LC-ωPBE + transition-state theory with a kT/h prefactor gives a Si dangling bond bonded to two C atoms and one N atom near the interface between nitrided SiO2 and 4H-SiC(11-20) (0.6 Å into the 4H-SiC from interface 1, total charge 0, reaction: Si• + H2O → Si-OH + H) (remark: one path at one site in one model; the bonds that change differ from those named; the reactants have a lower arrangement; not checked against measurements) a log10(k_forward [s⁻¹]), ZPE included, at 125 °C of 2.8 and a log10(k_forward [s⁻¹]), ZPE included, at 400 °C of 7.1. r2SCAN+rVV10 gives the reaction Ti-O + NH3 → Ti-NH2 + H-O of one molecule with one Ti-O bond in TiSi2O6 glass (at one 2.18 Å bond picked for a low product, with the attacked Ti bonded to 6 O, and the leaving O to 3 Ti at angles of 92° and 98° to the bond, at the transition state) (remark: a learned potential made the glass; other bonds change too) an imaginary vibrational frequency with the remaining glass atoms frozen of 1049 cm⁻¹, a Ti(attacked)–O(leaving) distance of 3.43 Å, a Ti···N separation of the attacked centre and the guest molecule's N of 2.16 Å, a separation between the incoming molecule's N and the transferred H of 1.36 Å and a distance between the leaving-group oxygen and the transferring hydrogen of 1.18 Å. rev-vdW-DF2 predicts that a bilayer of α-In2Se3-type Al2Te3 (fourfold side down) on α-In2Se3-type Al2Te3 (fourfold side up) in AcBbA CbBaC stacking (sites labeled bottom to top, uppercase for anions and lowercase for cations) (remark: not checked against measurements) has an interlayer C-mode frequency (rigid-layer approximation) of 12.5 cm⁻¹ and an interlayer breathing mode of rigid layers of 20.5 cm⁻¹. DFT (PBEsol) gives an adsorbed tantalum cluster of 2 atoms on clean ZrN(100) (most stable cluster geometry obtained, surface reaction not included) (remark: the same calculation in r2SCAN+rVV10 missed its lab check) an E_b/n relative to isolated adatoms (positive = attractive) of 1.18 eV, an energy to remove one atom from the cluster as an isolated adatom of 2.37 eV, a formation energy per metal atom (reference: bulk metal) of 2.46 eV and a cohesive energy per atom of the adsorbed cluster, including its bonding to the surface, vs. free atoms (positive = bound) of 6.47 eV. r2SCAN+rVV10 on rev-vdW-DF2 geometries gives an ordered monolayer of the aminosilane C14H16F17NSi (O-H* + R-SiMe2(NMe2) → O-SiMe2R* + HNMe2, R = 1H,1H,2H,2H-perfluorodecyl) on Si(111), with one OH on each top Si atom (remark: not checked against measurements; a small difference, which magnifies errors) an incremental reaction energy per added molecule (2.23 → 2.61 nm⁻², negative if exothermic) of -0.9 eV and an incremental reaction energy per added molecule (2.61 → 3.13 nm⁻², negative if exothermic) of 0.4 eV. rev-vdW-DF2 gives an ordered monolayer of the phosphonic acid C8H19O3P (R-PO(OH)2 → RPO3H* + ½ H2, R = octyl) on bare Ru(10-10) (remark: not checked against measurements; a small difference, which magnifies errors) an incremental reaction energy per added molecule (3.49 → 4.36 nm⁻², negative if exothermic) of -3.3 eV. PBE0-D3(BJ)/SMD//B3LYP-D4 gives GeH3–SiH3 + H3O⁺(aq) (Ge–Si acid hydrolysis, SiGe cluster model) (microsolvated with 3 more H2O, 1 mol/L etchant, alternative to the lowest pathway located, D mechanism) (remark: this method missed its lab check; rough, as a constrained structure stands in for a saddle; ωB97M-V's barriers for Ge and SiGe are far above those from measured etch rates) a Δ‡G at 25 °C (greatest increase from the reactants or any preceding local minimum) of 202.4 kJ mol⁻¹. rev-vdW-DF2 with HSE06 band edges gives yttrium-site lithium in Al3YN4 in Cm (ordered alloy, chemical potentials referenced to the elemental phases) (remark: not converged with the cell's size; not checked against measurements) a defect formation energy E^f for a mid-gap Fermi level of 2.67 eV and a favoured charge state with the Fermi energy at the middle of the band gap of 0.00 e. optB88-vdW//rev-vdW-DF2 predicts that the reaction PtCl2(CO)2* → PtCl2(CO)* + CO* on Si-terminated PtSi(011) (axes b < a < c) precovered with 2.5 H per nm² (A = 1.58 nm²) (remark: the same calculation in rev-vdW-DF2 missed its lab check on clean surfaces' barriers; a pose with a barely broken bond is lower; an adsorbed state may be short-lived; it may split as it lands; a lower path, on which other bonds change too, may exist) has an E_a from the adsorbed reactant of 0.37 eV. r2SCAN meta-GGA predicts that phosphorus in an interstitial position in TaSi2 in P6222 (lowest-energy site, P coordinated by 4 Si and 4 Ta, relative to gas-phase P2) (remark: not checked against measurements) has a solution energy E_sol excluding zero-point energy of 3.15 eV and a ZPE-corrected solution energy of 3.19 eV. r2SCAN+rVV10 predicts that the etch step *RuF2 + *F → RuF3(g) (the Ru is an adatom, and takes F from the terrace) on RuAl(110) at a terrace F density of 4.0 per nm² (cell area 1.00 nm²) (remark: not checked against measurements; a structure isn't fully relaxed; r2SCAN+rVV10's magnetism here may be an artefact; the open-shell product is less sure) has a ΔE_rxn (to separated products) of 5.42 eV and a ΔE_des of the volatile product from its most stable adsorbed configuration located of 5.20 eV. LC-ωPBE-D3(BJ)/SMD//B3LYP-D4 with no outer waters gives the aqueous equilibrium [Co(H2O)6]³⁺ + C5H7O2⁻ ⇌ [Co(C5H7O2)(H2O)4]²⁺ + 2 H2O (ligand, in any protonation state: acetylacetonate) (remark: the same calculation in ωB97M-V/SMD missed its lab check; the method's mean absolute error on like measurements is 10.4 log units) a binding constant expressed as log10 K at 25 °C of 32.5. r2SCAN meta-GGA predicts that a Ga atom (bonded to 4 O; 3.06 Å from the defect) at an O vacancy holding two H (charge +2; as one H on metal and a hydroxyl; the missing O was bonded to 1 Ga and 3 Zn; nearest metals Ga at 1.6 Å, Zn at 2.1 Å, Zn at 2.1 Å, Zn at 2.6 Å and In at 3.4 Å) in non-crystalline In–Ga–Zn oxide with [In]:[Ga]:[Zn] = 1:3:6 (remark: not checked against measurements; a learned potential made the glass; without the cell's charged background, about 0.2 eV higher per unit of positive charge; with the core hole its sign may differ) has a Ga 1s binding energy shift in the initial-state approximation, relative to the Ga mean in the pristine film of 0.24 eV and an initial-state chemical shift of the Ga 1s XPS binding energy from the same atom's defect-free value of 0.21 eV. HSE06 hybrid DFT gives a missing O atom near the interface of noncrystalline SiO2 with the β-Ga2O3(-201) surface (β-Ga2O3 side of interface 1, 1.7 Å deep, site bound to 3 Ga atoms) (remark: one site in one model) a total spin moment in charge state +2 of 0.00 μ_B and a nearest Ga–Ga spacing across the vacancy for q = +2 of 3.39 Å. ωB97X-D3(BJ) gives the post-reaction complex of the ligand exchange TaH2Cl3 + AlH3 → TaH3Cl2 + AlH2Cl in the gas phase (singlet state) an Al-Cl bond distance (bond that forms during the reaction) of 2.10 Å and a Mayer bond order of the Al–Cl bond formed in the reaction of 1.15. DD-r2SCAN predicts that a substitutional tin dopant next to hydrogen in an interstitial position in C in Fd-3m (total magnetization (μB): 1 for q = 0, 0 for q = -1) (remark: the pair isn't bound at some charges; such values missed their lab check) has a PL band width W(0 K) for electron capture by the 0 state of 0.34 eV and a PL band width W(0 K) for hole capture by the -1 state of 0.30 eV. r2SCAN meta-GGA gives P63mc ZnO containing 1.2×10²¹ cm⁻³ of Ce_Zn substitutional defects (2.78% of Zn sites) (periodic neutral dopants, r2SCAN lattice of the undoped material, dopant site symmetry m, SOC not included) (remark: not checked against measurements; another form is close in energy, and other methods may prefer it) a mean energy of the second-lowest majority-spin Ce f level in the conduction band (above the valence band edge) of 3.59 eV, a bottom of the second-lowest majority-spin Ce f level in the conduction band (above the valence band edge) of 3.18 eV, a top of the second-lowest majority-spin Ce f level in the conduction band (above the valence band edge) of 4.04 eV, a filling of the second-lowest majority-spin Ce f level in the conduction band of 0.0 % and a share on Ce of the second-lowest majority-spin Ce f level in the conduction band of 84 %. r2SCAN + transition-state theory with a kT/h prefactor predicts that Si dangling bond with two Si and one O back bonds near the Si(001)/HfSiO4 interface (0.7 Å into the Si from interface 1, the upper (001) face of Si against HfSiO4, total charge +1, reaction: Si-H + H on an anion → bare Si + H2) (remark: one path at one site in one model; the reactants have a lower arrangement; the same calculation in HSE06 missed its lab check) has a log10(k_forward [s⁻¹]), ZPE included, at 125 °C of 7.3 and a log10(k_forward [s⁻¹]), ZPE included, at 400 °C of 9.9. r2SCAN meta-GGA predicts that the manganese–vacancy pair moving on the silver sublattice in fcc Ag (path: the lowest for long-range travel) (remark: a rival form or path lies close; the same calculation in PBEsol missed its lab check) has a lowest principal component of the activation elastic dipole tensor, transition state minus the orientation average of the ground state (positive if the crystal expands) of 0.0 eV, an intermediate principal value of the saddle-point elastic dipole tensor relative to the orientation-averaged ground state (positive = expansive) of 0.9 eV and a maximum eigenvalue of the elastic dipole difference P_saddle − ⟨P_gs⟩, with ⟨ ⟩ the average over orientations (positive = expansive) of 5.5 eV. HSE06 hybrid DFT predicts that an O vacancy near the interface of GeO2 on Ge(001) (model 2) (1.5 Å into the Ge from interface 1, total charge +1, reaction: Ge-H-Ge → Ge-Ge + H on a nearby anion) (remark: one path at one site in one model; not checked against measurements) has a forward reaction barrier of 0.86 eV. r2SCAN meta-GGA gives an O atom (neighbours Ga at 1.91 Å (which has 4 O), Ga at 1.94 Å (5 O), Ga at 2.04 Å (5 O), In at 2.51 Å (6 O); 2.64 Å from the defect) at an O vacancy holding one H (charge +1; as H on metal; the missing O was bonded to 2 Ga; nearest metals Ga at 1.8 Å, Ga at 2.4 Å, Zn at 2.7 Å, Ga at 2.9 Å and Zn at 3.0 Å) in non-crystalline In–Ga–Zn oxide with [In]:[Ga]:[Zn] = 1:4:1 (remark: not checked against measurements; a learned potential made the glass; without the cell's charged background, about 0.2 eV higher per unit of positive charge; with the core hole its sign may differ) an O 1s binding energy shift in the initial-state approximation, relative to the O mean in the pristine film of 0.91 eV and an initial-state chemical shift of the O 1s XPS binding energy from the same atom's defect-free value of 0.35 eV. collision theory for hard spheres 5 Å across gives the protonolysis reaction InF3(g) + HBr(g) → InBrF2(g) + HF(g) (remark: not checked against measurements; no saddle was found, and the real rate may be far lower) a log10 of an upper limit on the rate constant (cm³ molecule⁻¹ s⁻¹) at 100 °C in the high-pressure limit of -9.5, a log10 of an upper limit on the rate constant (cm³ molecule⁻¹ s⁻¹) at 200 °C in the high-pressure limit of -9.5, a log10 of an upper limit on the rate constant (cm³ molecule⁻¹ s⁻¹) at 300 °C in the high-pressure limit of -9.4 and a log10 of an upper limit on the rate constant (cm³ molecule⁻¹ s⁻¹) at 400 °C in the high-pressure limit of -9.4. HSE06 ΔSCF on r2SCAN geometries gives O on C's site next to S on C's site in 4H-SiC in P63mc (4H polytype, charge 0, on the C site with 4 Si at 1.89 Å and the C site with 4 Si at 1.88 to 1.90 Å, atom: Si with 1 O at 1.67 Å, 2 C at 1.88 to 1.91 Å, 2 Si at 2.32 to 2.62 Å and 1 S at 2.58 Å, 1.7 Å from the defect) (remark: such values missed their lab check; the frozen core may make Si's shifts 10 to 20% too large) a Si 2p binding energy shift with respect to the corresponding site in the pristine bulk of -0.34 eV and a Si 2p XPS chemical shift vs. the mean of all silicon sites in the defect-free crystal of -0.36 eV. HISS predicts that an interstitial N2 molecule in amorphous In-Ga oxide (In:Ga = 1:1) (at a site beside a void where it rests at charge 0 as an N2 molecule, with N bonded to no metal, and N bonded to no metal, Fermi level at the conduction band minimum, against N2 gas) (remark: a learned potential made the glass; not checked against measurements; without dispersion; one site in one model; includes a lasting rearrangement of the glass) has a formation energy in charge state 0 of 1.10 eV. HSE06 hybrid DFT gives silicon-site boron next to nitrogen-site carbon in beta-Si3N4 (N site, CN = 3 (Si), d_avg = 1.74 Å, M = 1 μB (q = -1), 0 μB (q = -2), metastable at q = -1) (remark: the pair isn't bound at some charges; such barriers missed their lab check, and real ones can be far lower) a classical electron capture barrier at charge -1 from the configuration coordinate diagram of 1.33 eV, an E_b (Marcus), electron capture, q = -1 of 1.12 eV and a Marcus activation energy for hole capture by the defect in charge state -2 of 1.63 eV. LC-ωPBE-D3(BJ)/SMD//B3LYP-D4 gives the aqueous cleavage of the Si-Si bond of Si(SiH3)3-SiH3 (a cluster model of silicon) by water (helped by NH3) (3 further explicit waters, etchant at 1 mol/L, associative path) (remark: this method missed its lab check; the change with temperature is unreliable) a lg(k/s⁻¹) per bond from Eyring theory at 80 °C and c(etchant) = 1 mol/L of -6.6. r2SCAN meta-GGA predicts that a dangling bond on a Ga atom bonded to three N, with S added, near the interface of Si3N4 on the polar orientations of GaN (Ga-face GaN(0001)/Si3N4, interface no. 1, 0.6 Å on the GaN side) (remark: one site in one model; the defect moves or rebonds away from this site; the site was built around H, so may be tight; a lower structure may be missing; the passivant also bonds to other atoms; not checked against measurements) has a detachment energy of sulfur as a free atom, with the charge state staying at -1 of 3.54 eV and a S binding energy E_b (free-atom reference, positive if bound, E_F at the GaN CBM) of 3.54 eV. HSE06-D3(BJ)//r2SCAN+rVV10 predicts that the etch step (*O)3Si(OH) + HF(g) + H2O(g) → (*O)3SiF + H2O(g) + H2O(g) (HF replacing OH, with H2O as the proton's relay) on α-quartz SiO2(10-10) with 7.6 vicinal silanols per 100 Å² (in-plane cell area of 1.31 nm²) has a theoretical electronic gap of the starting thin slab model, counting surface states of 7.54 eV, a highest occupied orbital energy of the initial slab on the absolute vacuum scale of -9.41 eV, a slab LUMO energy vs. vacuum before the reaction step of -1.87 eV, a theoretical thin-slab band gap including surface states after the reaction step and removal of any gaseous product of 7.42 eV, a slab HOMO energy vs. vacuum after reaction, with any gas-phase product removed of -9.28 eV and a vacuum-aligned lowest unoccupied level of the product slab, free of gaseous products of -1.86 eV. r2SCAN meta-GGA predicts that polar orthorhombic (Pca21) HfO2 with Sc on 9.38% of the cation sites and V on 9.38% of the cation sites (stress-free, one quasi-random Hf26Sc3V3O64 cell, single domain, axis 1 the long one and 3 along the polarization as counted from fluorite) (remark: not checked against measurements; functionals disagree widely) has an e33 of -0.87 C/m2. HSE06 + transition-state theory with r2SCAN prefactors predicts that interstitial H in amorphous In2O3 (in cells of 150 atoms) (N = 150 atoms, sample 5) (remark: a learned potential made the glass; the activation energy is too high, to judge by measurements on In-Ga-Zn oxides) has a log₁₀ D_q (cm² s⁻¹), q = +1, at 100 °C of -16.7, a log₁₀ D_q (cm² s⁻¹), q = +1, at 200 °C of -13.2, a log₁₀ D_q (cm² s⁻¹), q = +1, at 300 °C of -11.0 and a log₁₀ D_q (cm² s⁻¹), q = +1, at 400 °C of -9.5. r2SCAN meta-GGA predicts that an O atom (bonded to 1 In and 3 Zn at 1.93 to 2.11 Å) in amorphous indium zinc oxide with an atomic In:Zn ratio of 1:2 (pristine structure from quench run 4) (remark: such values missed their lab check; a learned potential made the glass) has a ¹⁷O quadrupole coupling C_Q (eQV_zz/h) of 2.82 MHz and a quadrupolar asymmetry of 0.87. DD-PBE0 on HSE06 geometries predicts that aluminum-site hafnium next to oxygen-site nitrogen in theta-Al2O3 (charge -1, spin 1/2, on the Al site with 6 O at a mean 1.93 Å and the O site with 4 Al at a mean 1.93 Å, about Cs symmetry, nucleus: N with 3 Al at 1.80 to 1.95 Å and 1 Hf at 2.02 Å, part of the defect, 2.02 Å from the atom with the most spin) has an isotropic ¹⁴N hfcc of 0.53 MHz, a ¹⁴N anisotropic hyperfine constant b (A∥ = a + 2b) of 0.27 MHz, a C_Q(¹⁴N) of -1.43 MHz and a N↑ − N↓ in the atom's Voronoi cell of 0.000 electrons.